Computed values

Formula	Space group	Functional	Bulk modulus [GPa]	experiment
Mg3Pd13Si2	P4/mmm	r2SCAN meta-GGA	151	-
Cs3SnPo3	C2/m	r2SCAN+rVV10	12	-
S6O17	P1	r2SCAN meta-GGA	9	-
CsScZr3N5	R3m	r2SCAN+rVV10	165	-
MgW5O16	Pc	r2SCAN+U	148	-
LiMgInTeO6	Pna21	r2SCAN+rVV10	131	-
Sr4YBiSe4	I4/m	r2SCAN meta-GGA	45	-
phosphoric anhydride	C2/c	r2SCAN meta-GGA	181	P2O5 (amorphous): bulk modulus = 24.8 GPa (293 K)